Calculated properties

amorphous InGaZnO4 of low density (5.24 g/cm³), O atom (of a hydroxyl; neighbours Ga at 1.94 Å (which has 4 O), Zn at 2.11 Å (4 O), In at 2.24 Å (6 O); H at 0.974 Å; 0.97 Å from the defect) at interstitial H (charge +1; as a hydroxyl; nearest metals Ga at 2.3 Å, Zn at 2.6 Å, In at 2.6 Å, Zn at 3.1 Å and Zn at 3.4 Å) by r2SCAN with half a core hole (remark: such values missed their lab check; a learned potential made the glass) → shift of the onset of the O K-edge absorption (relative to the same atom without the defect) 2.47 eV, shift of the centroid of the O K-edge absorption (relative to the same atom without the defect) 1.19 eV